DFT results

Calculations on the chlorine-on-oxygen substitutional defect in InGaZnO4 (amorphous, low density, 5.53 g/cm³) (former O site (4 × In, originally 2.14, 2.18, 2.25, 2.26 Å), EF at CB edge, vs. 1/2 Cl2 and 1/2 O2) with HSE06 (relaxed in HSE06) (remark: a learned potential made the glass; not checked against measurements; one site in one model; the ion has left its site, so it's more like an interstitial near a neutral vacancy) yield an E_f (q = -1) of 1.61 eV.
With rev-vdW-DF2, we obtain for the OBO/Rh(111) adsorption system a d_min(O–Rh), adsorbate O to surface Rh of 2.13 Å, a d_min(B–Rh), adsorbate B to surface Rh of 2.46 Å and a r(O–B) within the adsorbate of 1.29 Å.
Calculations on Se incorporated on the O sublattice in monoclinic HfO2 (O site with 3 Hf ligands, mean bond length 2.08 Å, net spin moment 1 μB when the charge is +1 and 0 μB when it is 0) with DD-r²SCAN (remark: it has rearranged away from the named sites; one charge is never the lowest (negative U)) yield a transition level ε(+/0) measured from the VBM of 2.38 eV and a transition level ε(+/0) measured down from the CBM of 4.20 eV.
With r²SCAN+rVV10, we obtain for a surface Ti atom (bonded to 5 N, and to N of the adsorbate; level with the adsorbate-free surface's top heavy atom; one of 2 alike) beside intact adsorbed Zr(NMe2)4 on bare TiN(100) (coverage 0.86 per nm²) a shortest Ti-N bond distance of 2.09 Å, a longest Ti–N bond length of 2.16 Å and a Ti–N bond length to the adsorbate of 2.29 Å.
With RPBE, we obtain for a single Ru adatom on Ta(110) with 0.25 ML Bi substituted into the top layer (remark: not checked against measurements; the adatom is metastable, as it's lower once it enters or rearranges the surface; it may sink or react before it hops; probably depends on the cell's size; the added element's arrangement is assumed) an Ed (hopping, easiest direction) of 1.252 eV, a surface migration energy by the hopping mechanism, second easiest direction of 1.269 eV and an activation energy for adatom exchange with a surface atom of 1.404 eV.
Calculations on an O atom (bonded to 2 In and 1 Zn at 1.94 to 2.10 Å) in a-In–Ga–Zn–O with cation ratio In:Ga:Zn = 3:2:1 (pristine, quenched model 2) with LAK on r²SCAN geometries (remark: such values missed their lab check; a learned potential made the glass) yield a ¹⁷O C_Q of 4.89 MHz.
With DFT-PBEsol, we obtain for polar o-Hf0.5Zr0.5O2 with 6.25% of the cations replaced by Ce ((001) layer, -1% biaxial strain, one quasi-random Hf15Zr15Ce2O64 structure, lowest polarization-inversion path found with no constraint on the path, 32 formula units) (remark: not checked against measurements) an energy barrier to polarisation reversal, ΔEb of 33.9 meV per formula unit.
Calculations on the gas-phase reaction AlEt3(NCMe) → AlEt3 + MeCN (NCMe: acetonitrile) with a collision-limit estimate on ωB97M(2)//PBE0-D3(BJ) (remark: not checked against measurements) yield a maximum possible log10 k∞ at 200 °C, k∞ in s⁻¹ of 9.4, a maximum possible log10 k∞ at 300 °C, k∞ in s⁻¹ of 10.8 and a maximum possible log10 k∞ at 400 °C, k∞ in s⁻¹ of 11.8.
With r²SCAN on HSE06 geometries, we obtain for a defect pair of C incorporated on the O sublattice and N incorporated on the O sublattice in α-Al2O3 (spin-1 center in the +1 charge state, symmetry close to C1) (remark: the ground state is unsure) a total aluminum spin population of 0.30 electrons, a total carbon spin population of 1.03 electrons, a total nitrogen spin population of 0.37 electrons and a total oxygen spin population of 0.29 electrons.
With RPBE + defect scattering theory, we obtain for Mn incorporated on the Cu sublattice in CuAl2 intermetallic [I4/mcm] (remark: not checked against measurements; it's magnetic in only some functionals) an isotropic average of the dilute-limit defect resistivity per at.% of 8.77 μΩ cm per at.%.
Calculations on the reaction Al(CH2CHCH2)(N(CH3)2)2* → Al(CH2CHCH2)(N(CH3)2)* + N(CH3)2* on Al/Ir-terminated IrAl(110) with harmonic transition-state theory on r²SCAN+rVV10//rev-vdW-DF2 (remark: the same calculation in rev-vdW-DF2 missed its lab check on barriers) yield a log10 of the forward rate coefficient in s⁻¹ at 200 °C of 3.3, a log10 of the forward rate coefficient in s⁻¹ at 300 °C of 5.1, a log10 of the forward rate coefficient in s⁻¹ at 400 °C of 6.4, a log10 of the reverse reaction rate per site in s⁻¹ at unit coverages and 300 °C of 5.7 and a log10 of the reactive sticking coefficient at 300 °C of 0.0.
With r²SCAN+rVV10//rev-vdW-DF2, we obtain for the reaction OH* → H* + O* on Ir(211) (remark: the same calculation in rev-vdW-DF2 missed its lab check) an activation energy (Ea) relative to the adsorbed reactant state of 0.99 eV.
With r²SCAN + Landauer transport, we obtain for interstitial C at the Σ5 (310)[001] symmetric tilt grain boundary in fluorite CoSi2 (areal solute density 1.12 atoms/nm²) (remark: this method missed its lab check on pure metals' clean boundaries; a lower structure may exist; may not be converged) a RA_doped − RA_clean of 0.94 fΩ m², an ASR (area-specific resistance) of 3.29 fΩ m², an average electron reflection coefficient of 72.3 % and an area-normalized Landauer conductance of 0.2200 ×10¹⁵ S/m².
With LAK, we obtain for Nb3Al2N [P4132] (r2SCAN structure) a G/A (ballistic) across (001) of 0.182 ×10¹⁵ S/m², a G/A (ballistic) across (110) of 0.185 ×10¹⁵ S/m² and a G/A (ballistic) across (111) of 0.187 ×10¹⁵ S/m².
Calculations on N/1H-MoS2 (one N atom, pristine free-standing monolayer) (at the maximum of the minimum-energy path through the sheet) with RPBE-D3(0) on r²SCAN+rVV10 geometries (remark: bonds of the sheet break open) yield a net spin magnetisation of 1 μB.
Calculations on anatase-type TiO2 with Hf occupying 1 of the Ti sites in 8 formula units ((101) film at +2% biaxial strain, space group P1, the ideal anatase cell's axes, single domain at 0 K and fixed strain) with DFT-PBEsol (remark: the same calculation in r2SCAN+rVV10 missed its lab check; the cell is polar, so this may be a frozen ferroelectric's response) yield a mean static dielectric constant ε0 of 66.6, an out-of-plane static dielectric constant of 56.5, a static dielectric constant along a of 63.3, a b-axis static dielectric constant of 105 and a static permittivity parallel to the c axis of 31.6.